First-principles data

We ran r2SCAN on L10 IrTa and found that its magnetization M is 0.0 μ_B/atom.
We ran r2SCAN on VSr3Sb3 (Pnma, No. 62) and found that its magnetization M is 0.3 μ_B/atom.
We ran r2SCAN on LaFe4Si2 (R-3m) and found that its magnetization M is 1.3 μ_B/atom.
We ran r2SCAN on Ti2GeO2 (P1, No. 1) (remark: the magnetic order is undecided) and found that its magnetization M is 0.0 μ_B/atom.
When Ga4Fe8WV3 (Pm-3m, No. 221) is calculated with r2SCAN, the magnetization M is 0.0 μ_B/atom.
When Os3NbZr3Si2 (P-62m, No. 189) is calculated with r2SCAN, the magnetization M is 0.0 μ_B/atom.
When HfScLaO5 (P212121, No. 19) is calculated with r2SCAN, the magnetization M is 0.0 μ_B/atom.
We ran r2SCAN+rVV10 on Cr2GeTe3 (P21/m, No. 11) (remark: the magnetic order is undecided) and found that its magnetization M is 0.4 μ_B/atom.
When SrHgSb2O7 (Imma) is calculated with HSE06, the magnetization M is 0.0 μ_B/atom.
We ran r2SCAN on Mn2Ti4Mg (R-3m, No. 166) and found that its magnetization M is 0.0 μ_B/atom.
We ran r2SCAN+rVV10 on YPSe3 (Pnma, No. 62) and found that its magnetization M is 0.0 μ_B/atom.
When Au2GeMoO6 (P-1, No. 2) is calculated with r2SCAN, the magnetization M is 0.0 μ_B/atom.
When CBi (Fmmm) is calculated with r2SCAN+rVV10, the magnetization M is 0.0 μ_B/atom.
We ran r2SCAN+rVV10 on MoFeBiPbO6F (Cc, No. 9) and found that its magnetization M is 0.0 μ_B/atom.
When SrSnC (P21/m) is calculated with r2SCAN, the magnetization M is 0.0 μ_B/atom.
When ordered Ba0.75Sr0.25CaSi (Pm, No. 6) is calculated with r2SCAN, the magnetization M is 0.0 μ_B/atom.
When Ga4O3 (R-3m, No. 166) is calculated with r2SCAN, the magnetization M is 0.0 μ_B/atom.
When Mo2CrO6 (P42/mnm, No. 136) is calculated with HSE06, the magnetization M is 0.0 μ_B/atom.
When LuGdO3 (Pnma, No. 62) is calculated with r2SCAN, the magnetization M is 0.0 μ_B/atom.
We ran r2SCAN on CrFeNi2 (P4/mmm) and found that its magnetization M is 0.0 μ_B/atom.
We ran r2SCAN+U on Mo5Ru3Na3O24 (P1, No. 1) and found that its magnetization M is 0.0 μ_B/atom.
We ran PBEsol on LiSi2B (P42/nmc, No. 137) and found that its magnetization M is 0.0 μ_B/atom.
We ran r2SCAN on GaSi3 (P-3m1, No. 164) and found that its magnetization M is 0.0 μ_B/atom.
When Cu5FeGa6O13 (P-6m2) is calculated with r2SCAN+U, the magnetization M is 0.0 μ_B/atom.
We ran r2SCAN+rVV10 on Sn2NiTe3 (P3, No. 143) (remark: the magnetic order is undecided) and found that its magnetization M is 0.0 μ_B/atom.
When GaTlO3 (R-3, No. 148) is calculated with r2SCAN, the magnetization M is 0.0 μ_B/atom.
We ran r2SCAN on La2Be2GaGe (P63mc) and found that its magnetization M is 0.2 μ_B/atom.
We ran r2SCAN+rVV10 on CrAlPtSe4 (P2/m, No. 10) (remark: the magnetic order is undecided) and found that its magnetization M is 0.0 μ_B/atom.
We ran r2SCAN on Zn2WO5 (P21212) and found that its magnetization M is 0.0 μ_B/atom.
When tetradymite-type Sb2Te2Se is calculated with r2SCAN+rVV10, the magnetization M is 0.0 μ_B/atom.
When SnInNb2 (C2/m, No. 12) is calculated with r2SCAN, the magnetization M is 0.0 μ_B/atom.
We ran r2SCAN on WTi2N2 (P4/nmm, No. 129) and found that its magnetization M is 0.0 μ_B/atom.